[r2SCAN+rVV10] LiYMg2Cd4Te8 in P-3m1, No. 164: mass density = 5.09 g/cc, cohesive energy = 3.05 eV/atom
[DFT-r2SCAN] AsP in Fm-3m: current spin polarization P (majority minus minority) = 0.00 %, lowest intraband plasma frequency over all polarization directions = 9.74 eV, plasma frequency maximized over polarization directions = 9.74 eV, ρλ = 7.6 10⁻¹⁶ Ω m², resistivity × electron MFP, best axis = 7.6 10⁻¹⁶ Ω m², worst-axis ρλ product = 7.6 10⁻¹⁶ Ω m²